DFT results

Cr1 Fe2 Na1 S4 (P3m1) | r2SCAN | mass per unit volume: 3.55 g/cm3 | cohesive energy of the solid: 4.07 eV per atom
LaCd3Bi3 (R-3) | r2SCAN | mass per unit volume: 8.09 g/cm3 | energy above the lowest-energy combination of other phases: 5 meV/atom | cohesive energy of the solid: 2.38 eV per atom | N(E_F): 0.01 per eV per atom
NH4HPBr3 (P-1) | r²SCAN+D4 | mass per unit volume: 2.77 g/cm3 | energy above the lowest-energy combination of other phases: 32 meV/atom
SrZrO3 (Pnma) | PBE | mass per unit volume: 5.33 g/cm3 | energy above the lowest-energy combination of other phases: -34 meV/atom | cohesive energy of the solid: 6.72 eV per atom [measured: density 5.48 g/cm³]
Br2 S2 Tc1 Ti1 (Imm2) | r2SCAN | mass per unit volume: 4.85 g/cm3 | energy above the lowest-energy combination of other phases: 37 meV/atom | cohesive energy of the solid: 4.41 eV per atom
F6 Fe1 Gd1 (Fm3̄m) | PBE | mass per unit volume: 3.70 g/cm3 | energy above the lowest-energy combination of other phases: 24 meV/atom | cohesive energy of the solid: 5.04 eV per atom
Li3CaMg2N3 (P63/mmc) | r2SCAN | mass per unit volume: 2.55 g/cm3 | energy above the lowest-energy combination of other phases: 59 meV/atom | cohesive energy of the solid: 3.45 eV per atom
Fe2 O5 P1 (C2/c) | r²SCAN+U | mass per unit volume: 4.11 g/cm3 [measured: Fe2 O5 P1 (Pnma): density 4.18 g/cm³ (single crystal, direct density measurement)]
Fe1 Li1 Mn1 O4 (Cm) | r²SCAN+U | mass per unit volume: 4.36 g/cm3 | energy above the lowest-energy combination of other phases: 47 meV/atom
Li8 P1 U1 (Cmcm) | r2SCAN | mass per unit volume: 2.52 g/cm3 | energy above the lowest-energy combination of other phases: 119 meV/atom | cohesive energy of the solid: 2.35 eV per atom | N(E_F): 0.52 per eV per atom
Au1 Ga1 Sc1 (Pnma) | r2SCAN | mass per unit volume: 9.43 g/cm3 | energy above the lowest-energy combination of other phases: -44 meV/atom | cohesive energy of the solid: 4.23 eV per atom | N(E_F): 0.38 per eV per atom
Ba1 Co1 La2 S5 (I4/mcm) | r2SCAN | mass per unit volume: 4.86 g/cm3 | energy above the lowest-energy combination of other phases: -15 meV/atom | cohesive energy of the solid: 5.35 eV per atom
Ba1 In4 Sb4 (P3̄m1) | PBE | mass per unit volume: 5.44 g/cm3 | energy above the lowest-energy combination of other phases: 16 meV/atom | cohesive energy of the solid: 2.76 eV per atom | N(E_F): 0.009 per eV per atom
low-cristobalite gallium(III) phosphate | r2SCAN | mass per unit volume: 3.27 g/cm3 | energy above the lowest-energy combination of other phases: 8 meV/atom | cohesive energy of the solid: 5.24 eV per atom [measured: density 3.26 g/cm³ (orthorhombic (pseudotetragonal), metastable modification, X-ray density)]
As1 Hg1 Li1 O4 (I4̄) | r2SCAN | mass per unit volume: 5.60 g/cm3 | energy above the lowest-energy combination of other phases: 39 meV/atom | cohesive energy of the solid: 3.67 eV per atom
TiNb2Sn (Ama2) | PBE | mass per unit volume: 7.88 g/cm3 | cohesive energy of the solid: 5.81 eV per atom | N(E_F): 1.72 per eV per atom